Simulation summary

Compound; Symmetry; Case; Functional; Result
B₄PAsSb₂; I-42m, no. 121; -; DFT-HSE06; "lattice constant a 4.924 Å; lattice constant c 9.932 Å"
IrB; Cmcm, no. 63; -; DFT-r2SCAN; "lattice constant a 3.985 Å; lattice constant b 5.856 Å; lattice constant c 3.941 Å"
BaRhPdBi₂; P2₁/m, no. 11; -; DFT-PBEsol; "lattice constant a 4.888 Å; lattice constant b 4.832 Å; lattice constant c 10.56 Å; density 10.19 g/cm³; mean distance to the nearest neighbour 2.828 Å; β of the conventional cell 91.74 °"
Y₆Bi₃TeSe₂; C2/m, no. 12; -; DFT-r2SCAN; "lattice constant a 7.515 Å; lattice constant b 12.97 Å; lattice constant c 7.468 Å; density 7.002 g/cm³; mean distance to the nearest neighbour 2.998 Å; β of the conventional cell 109.6 °"
In₂Ga₂AsSb₃; Pm, no. 6; Ge-on-In substitution (Ge_In) (site 2 of 2), 1-in-8 replacement; DFT-r2SCAN; "lattice constant a 7.233 Å; lattice constant b 4.378 Å; lattice constant c 7.598 Å; mean distance from the doped site to its 4 nearest neighbours 2.660 Å; change in volume per atom -0.644 %"
MgCd₂S₃; Cm, no. 8; -; DFT-r2SCAN; "lattice constant a 15.13 Å; lattice constant b 4.116 Å; lattice constant c 9.763 Å"
B1 MgO; -; Pd-on-Mg substitution (Pd_Mg), 1-in-27 replacement; DFT-HSE06; "lattice constant a 4.217 Å; mean distance from the doped site to its 6 nearest neighbours 2.199 Å; change in volume per atom 1.101 %"
CsClF₂; C2/m, no. 12; -; DFT-r2SCAN; "lattice constant a 8.562 Å; lattice constant b 4.925 Å; lattice constant c 5.578 Å"
Hg2Zn3S5; Cm; Al substituting for Zn (site 3 of 3), 1 in 9; DFT-r2SCAN; "lattice constant a 13.14 Å; lattice constant b 3.920 Å; lattice constant c 9.823 Å; mean distance from the doped site to its 4 nearest neighbours 2.283 Å; change in volume per atom 1.250 %"
KInP2S7; C2; Si substituting for P, 1 in 6; DFT-r2SCAN; "lattice constant a 8.862 Å; lattice constant b 9.970 Å; lattice constant c 6.617 Å; mean distance from the doped site to its 4 nearest neighbours 2.129 Å; change in volume per atom 0.473 %"
Ge₅Si; P2₁, no. 4; -; DFT-r2SCAN; "lattice constant a 3.966 Å; lattice constant b 6.549 Å; lattice constant c 10.48 Å"
Zr₃TiN; R-3m, no. 166; -; DFT-r2SCAN; "lattice constant a 6.358 Å; lattice constant c 7.789 Å"
Si9C; I-4; -; DFT-r2SCAN; "lattice constant a 8.215 Å; lattice constant c 5.220 Å"
PdSe6Cl2; P21/c; P substituting for Se (site 1 of 3), 1 in 24; r²SCAN+rVV10; "lattice constant a 4.262 Å; lattice constant b 8.489 Å; lattice constant c 13.00 Å; mean distance from the doped site to its 2 nearest neighbours 2.275 Å; change in volume per atom -0.465 %"
SrZn₂Al₆; P4/mmm, no. 123; La-on-Sr substitution (La_Sr), 1-in-4 replacement; DFT-r2SCAN; "lattice constant a 4.101 Å; lattice constant c 9.818 Å; mean distance from the doped site to its 16 nearest neighbours 3.358 Å; change in volume per atom -0.473 %"
Sb4Te3; R-3m; Mn substituting for Sb (site 4 of 4), 3.12% Mn; r²SCAN+rVV10; "lattice constant a 4.281 Å; lattice constant c 84.39 Å; mean distance from the doped site to its 6 nearest neighbours 2.943 Å; change in volume per atom -1.154 %"